formula & symmetry & case & functional & result \\
\hline
rhombohedral MgGe4Te2 & R-3m, No. 166 & - & HSE06+D3 & crystal density 5.35 g cm⁻³; energy above the convex hull of competing phases 75 meV per atom \\
monoclinic VP2O6 & C2/c, No. 15 & - & r2SCAN+U & atomic volume 11.7 Å3/atom \\
SnO & P212121 & wavelength: 580, thickness: 500, diameter: 5, bias: 0, gap: HSE06, bands: semilocal & HSE06, with r2SCAN's spin-orbit correction & theoretical photodiode band gap 1.24 eV \\
orthorhombic Be2GaO2(BO3) & Imma, No. 74 & (110) face & r2SCAN & surface energy per unit area 1.06 J/m² \\
tetragonal SnGe2O6 & P42/mnm, No. 136 & temperature: 300, grain: 20 & HSE06 & phonon thermal conductivity in the direction of highest conductivity at 300 K from HSE06 Boltzmann transport calculations 28.46 W m⁻¹ K⁻¹; Tr(κL)/3 of the isotope-pure crystal at 300 K from the phonon Boltzmann equation with HSE06 25.71 W m⁻¹ K⁻¹; Γ_4ph/Γ_total of heat-carrying modes (300 K, BTE, HSE06) 2.7 %; phonon mean free path at which the normalized cumulative κL reaches 0.5 (BTE with HSE06, T = 300 K) 65.6 nm; HSE06 lattice thermal conductivity in the a direction at 300 K from the phonon BTE 22.68 W m⁻¹ K⁻¹; κL along b at 300 K (BTE, HSE06) 22.68 W m⁻¹ K⁻¹ \\
Fe5Pd7Se8 & Pm & - & r2SCAN & crystal density 8.28 g cm⁻³; energy above the convex hull of competing phases 104 meV per atom; cohesive energy (E_coh) 3.86 eV atom⁻¹; total DOS at the Fermi energy 0.47 per eV per atom \\
cubic PaMn2 & Fd-3m, No. 227 & - & r2SCAN & ratio of the second-largest to the largest principal plasma energy 1; flat-surface solar absorptance 34 %; luminous transmittance in daylight (10 nm film) 14 %; Q_LSP (−ε′/ε″) at 633 nm 0.24; R at 633 nm 67 %; difference in reflectivity between polarization directions at a wavelength of 633 nm 0 points \\
L12 Pd3Pt & - & - & r2SCAN & site magnetic moment (max.) 0.42 μB; saturation magnetisation μ_0M_s 0.29 T; magnitude of the spin polarization at the Fermi level 42 %; energy change from FM to the most stable non-FM ordering 6 meV per magnetic atom \\